First-principles data

Formula & Symmetry & Case & Method & Remark & Result \\
\hline
K4OI2 & I4/mmm & - & MACE-MPA-0 (machine-learned potential) & - & volume 36.0 Å³ per atom \\
monoclinic ordered Si$_{0.5}$Ge$_{2.5}$N$_4$ & #6 & neutral Ge vacancy ($\mathrm{V_{Ge}}$) (site 4 of 5), 28-atom simulation cell, with respect to the elemental phases & DFT-LDA & doubtful: it includes the strain energy of another functional's geometry & formation energy 9.92 eV \\